Q: What does r2SCAN meta-GGA give for InGeO2 (R3m)?
A: The density ρ is 5.89 g/cm^3, the formation energy ΔE$_{cp}$ relative to the most competing phases is 268 meV atom⁻¹, the crystal binding energy relative to isolated atoms is 4.22 eV atom⁻¹ and the electronic density of states at the Fermi level N(E$_{F}$) is 0.12 per eV per atom.

Q: What does HSE06 hybrid DFT give for DyTiSbO$_{6}$ (#149)?
A: The density ρ is 6.35 g/cm^3 and the formation energy ΔE$_{cp}$ relative to the most competing phases is 18 meV atom⁻¹.

Task: estimate the r2SCAN+rVV10 result for TlTaSe3 (Pnma).
Answer: density ρ 8.05 g/cm^3, formation energy ΔE$_{cp}$ relative to the most competing phases -12 meV atom⁻¹ and crystal binding energy relative to isolated atoms 4.52 eV atom⁻¹

Q: What does r2SCAN meta-GGA give for HfMoAl6 (P4/mmm)?
A: The density ρ is 5.73 g/cm^3, the formation energy ΔE$_{cp}$ relative to the most competing phases is 18 meV atom⁻¹, the crystal binding energy relative to isolated atoms is 4.57 eV atom⁻¹ and the electronic density of states at the Fermi level N(E$_{F}$) is 0.30 per eV per atom.

Task: estimate the r2SCAN+rVV10 result for Sb$_{3}$O$_{4}$Cl (#13).
Answer: density ρ 5.42 g/cm^3, formation energy ΔE$_{cp}$ relative to the most competing phases 0 meV atom⁻¹ and crystal binding energy relative to isolated atoms 4.06 eV atom⁻¹

Task: estimate the r2SCAN+rVV10 result for half-Heusler ErPdSb.
Answer: density ρ 9.61 g/cm^3 and formation energy ΔE$_{cp}$ relative to the most competing phases -155 meV atom⁻¹

Task: estimate the optB86b-vdW result for TaW$_{7}$ (#123).
Answer: density ρ 18.96 g/cm^3, formation energy ΔE$_{cp}$ relative to the most competing phases 0 meV atom⁻¹ and electronic density of states at the Fermi level N(E$_{F}$) 0.34 per eV per atom

Task: estimate the GGA-PBEsol result for La3Te2S (P-3m1).
Answer: density ρ 6.56 g/cm^3, formation energy ΔE$_{cp}$ relative to the most competing phases 20 meV atom⁻¹ and electronic density of states at the Fermi level N(E$_{F}$) 0.68 per eV per atom

Task: estimate the r2SCAN meta-GGA result for MgAg6In2 (P42/mnm).
Answer: density ρ 9.02 g/cm^3, formation energy ΔE$_{cp}$ relative to the most competing phases 15 meV atom⁻¹, crystal binding energy relative to isolated atoms 2.72 eV atom⁻¹ and electronic density of states at the Fermi level N(E$_{F}$) 0.27 per eV per atom

Task: estimate the r2SCAN meta-GGA result for CsErO$_{2}$ (#194).
Answer: density ρ 7.67 g/cm^3 and formation energy ΔE$_{cp}$ relative to the most competing phases -21 meV atom⁻¹

Task: estimate the r2SCAN meta-GGA result for Tm3Pt (Pnma) (no spin).
Answer: density ρ 11.25 g/cm^3 and electronic density of states at the Fermi level N(E$_{F}$) 0.969 per eV per atom

Q: What does r2SCAN meta-GGA give for Ca$_{5}$Sb$_{2}$Te$_{2}$ (#64)?
A: The density ρ is 4.09 g/cm^3, the formation energy ΔE$_{cp}$ relative to the most competing phases is 29 meV atom⁻¹ and the crystal binding energy relative to isolated atoms is 3.74 eV atom⁻¹.

Q: What does r2SCAN+rVV10 give for Zr$_{8}$C$_{4}$N$_{3}$ (#12)?
A: The density ρ is 6.77 g/cm^3, the formation energy ΔE$_{cp}$ relative to the most competing phases is 20 meV atom⁻¹, the crystal binding energy relative to isolated atoms is 7.64 eV atom⁻¹ and the electronic density of states at the Fermi level N(E$_{F}$) is 0.24 per eV per atom.

Task: estimate the r2SCAN meta-GGA result for Au$_{2}$HfAl (#225).
Answer: density ρ 14.08 g/cm^3, formation energy ΔE$_{cp}$ relative to the most competing phases 46 meV atom⁻¹, crystal binding energy relative to isolated atoms 4.73 eV atom⁻¹ and electronic density of states at the Fermi level N(E$_{F}$) 0.26 per eV per atom

When ZnAg2GeS4 (tetragonal) is measured, the density is 4.6799 g/cm³ (calculated from X-ray cell).
Task: estimate the r2SCAN+rVV10 result for kesterite-type ZnAg2GeS4.
Answer: density ρ 4.73 g/cm^3, formation energy ΔE$_{cp}$ relative to the most competing phases -10 meV atom⁻¹ and crystal binding energy relative to isolated atoms 3.52 eV atom⁻¹

Q: What does r2SCAN meta-GGA give for Cu2Ga2Te3Se (C2)?
A: The density ρ is 5.84 g/cm^3, the formation energy ΔE$_{cp}$ relative to the most competing phases is 12 meV atom⁻¹ and the crystal binding energy relative to isolated atoms is 3.24 eV atom⁻¹.

Q: What does r2SCAN meta-GGA give for η-W$_{4}$Co$_{2}$C?
A: The density ρ is 16.13 g/cm^3, the formation energy ΔE$_{cp}$ relative to the most competing phases is 50 meV atom⁻¹, the crystal binding energy relative to isolated atoms is 6.99 eV atom⁻¹ and the electronic density of states at the Fermi level N(E$_{F}$) is 0.42 per eV per atom.

Task: estimate the r2SCAN meta-GGA result for Ca$_{3}$MoO$_{6}$ (#36).
Answer: density ρ 3.34 g/cm^3, formation energy ΔE$_{cp}$ relative to the most competing phases 131 meV atom⁻¹ and crystal binding energy relative to isolated atoms 5.70 eV atom⁻¹

Q: What does r2SCAN+rVV10 give for CaCdSeS (#156)?
A: The density ρ is 3.93 g/cm^3, the formation energy ΔE$_{cp}$ relative to the most competing phases is 166 meV atom⁻¹ and the crystal binding energy relative to isolated atoms is 3.77 eV atom⁻¹.

Task: estimate the r2SCAN meta-GGA result for In7Sn2 (P-31m).
Answer: density ρ 7.21 g/cm^3, crystal binding energy relative to isolated atoms 2.53 eV atom⁻¹ and electronic density of states at the Fermi level N(E$_{F}$) 0.44 per eV per atom

Q: What does HSE06 hybrid DFT give for ordered HgTe$_{0.75}$S$_{0.25}$ (#115)?
A: The density ρ is 7.69 g/cm^3 and the formation energy ΔE$_{cp}$ relative to the most competing phases is 23 meV atom⁻¹.

Q: What does r2SCAN+rVV10 give for Ta$_{7}$Mo (#65)?
A: The density ρ is 16.12 g/cm^3, the formation energy ΔE$_{cp}$ relative to the most competing phases is 15 meV atom⁻¹, the crystal binding energy relative to isolated atoms is 8.10 eV atom⁻¹ and the electronic density of states at the Fermi level N(E$_{F}$) is 1.09 per eV per atom.

Task: estimate the r2SCAN+rVV10 result for Cd$_{2}$AsI (#33).
Answer: density ρ 5.34 g/cm^3, formation energy ΔE$_{cp}$ relative to the most competing phases 18 meV atom⁻¹ and crystal binding energy relative to isolated atoms 2.14 eV atom⁻¹

Task: estimate the r2SCAN meta-GGA result for CoGa$_{4}$Al (#140).
Answer: density ρ 6.58 g/cm^3, formation energy ΔE$_{cp}$ relative to the most competing phases 36 meV atom⁻¹, crystal binding energy relative to isolated atoms 3.42 eV atom⁻¹ and electronic density of states at the Fermi level N(E$_{F}$) 0.38 per eV per atom